monoclinic FeCoO$_4$ (iron cobalt oxide) (space group P2/m), two-dimensional crystal, 1L nanosheet; PBE+D3(BJ); magnetization M 0.5 μB/atom